GaAs (gallium(III) arsenide), As-on-Ga antisite next to a substitutional C impurity at the As site, charge -1, atom: As with 1 C at 2.05 Å and 3 As at 2.64 to 2.72 Å, part of the defect / r2SCAN / QTAIM atomic charge of As in the ground state 0.45 e / shift in the QTAIM atomic charge of As from its value in the defect-free crystal 1.12 e